DFT results

Pd3NiTi2ZrAs4 (Pm) / r²SCAN / electrons per atom (filled shells, Pd 4d): 9.2 / band centre from the Fermi level (filled shells, Pd 4d): -3.81 eV / electrons per atom (filled shells, As 4s): 1.6 / band centre from the Fermi level (filled shells, As 4s): -12.08 eV / electrons per atom (filled shells, As 4p): 3.8 / band centre from the Fermi level (filled shells, As 4p): -4.18 eV
CaGeF6 (Fm-3m) / r²SCAN / electrons per atom (filled shells, Ge 4s): 0.5 / band centre from the valence band top (filled shells, Ge 4s): -6.41 eV / electrons per atom (filled shells, Ge 4p): 0.7 / band centre from the valence band top (filled shells, Ge 4p): -3.66 eV / electrons per atom (filled shells, F 2p): 5.7 / band centre from the valence band top (filled shells, F 2p): -1.43 eV
AlMn5Ti4 (P4/mmm) / r²SCAN / resistivity times mean free path along worst axis: 33.8 ×10⁻¹⁶ Ω m² / spin polarisation of current: -34 %
AgBa2TeO6 (I4/m) / r²SCAN / mean Bader charge (Ag): 1.05 e / mean Bader charge (Ba): 1.61 e / mean Bader charge (Te): 3.34 e / mean Bader charge (O): -1.27 e